{"formula": "clean (110) facet of W", "case": "reaction Ta(NMe2)5 → Ta(NMe2)4* + NMe2* (Ta(NMe2)5 = pentakis(dimethylamido)tantalum) at a full inhibitor layer of bis(dimethylamino)dimethylsilane (bound by SiMe2(NMe2)2 → SiC4H12N* + C2H6N*; 1.3 per nm²), less one molecule per cell,, 1.48 nm² cell, gas at 10 Pa", "xc": "transition-state theory on optB88-vdW//r2SCAN+rVV10", "remark": "not checked against measurements; with estimated vibrations", "common logarithm of the rate coefficient for the reverse process (per second) at 250 °C": -4.0, "decadic logarithm of the reaction probability per incident molecule at 250 °C": -9.5}
{"formula": "bare Ru(0001)", "case": "reaction Hf(NMe2)4 → C8H23HfN4* + H* (by C-H scission; Hf(NMe2)4 = tetrakis(dimethylamido)hafnium) at a full inhibitor layer of methanesulfonic acid (bound by MeSO3H → CH3SO3* + ½ H2; 5.7 per nm²), less one molecule per cell,, 1.57 nm² cell, gas at 10 Pa", "xc": "transition-state theory on rev-vdW-DF2//r2SCAN+rVV10", "remark": "not checked against measurements; a product has no bond to the surface, and might desorb; the inhibitors move aside, over an unknown barrier; with estimated vibrations", "common logarithm of the rate coefficient for the reverse process (per second) at 250 °C": 4.2}
{"formula": "methylated amorphous SiO2 (a model of SiOCH), with 2.8 Si-CH3 and 1.4 OH per nm², carrying the product of O-H* + RuCpEt(CO)2 → O-RuEt(CO)2* + CpH", "case": "reaction RuEt(CO)2* + H2 → RuH(CO)2* + C2H6, 1.45 nm² cell, gas at 10 Pa", "xc": "transition-state theory on HSE06-D3(BJ)//r2SCAN+rVV10", "remark": "not checked against measurements; one patch of a glass that a learned potential made; the slab may have a lower form", "common logarithm of the rate coefficient for the reverse process (per second) at 250 °C": 2.5, "decadic logarithm of the reaction probability per incident molecule at 250 °C": -3.9}
{"formula": "amorphous Al2O3 with 7.2 OH/nm²", "case": "reaction O-H* + HfI4 → O-HfI3* + HI, 1.11 nm² cell, gas at 10 Pa", "xc": "transition-state theory on rev-vdW-DF2//r2SCAN+rVV10", "remark": "this method missed its lab check on sticking probabilities; a higher saddle may lie on the way; a lower path may exist; one patch of a glass that a learned potential made; other bonds change too; the slab has a lower form", "common logarithm of the rate coefficient for the reverse process (per second) at 250 °C": 11.9, "decadic logarithm of the reaction probability per incident molecule at 250 °C": 0.0}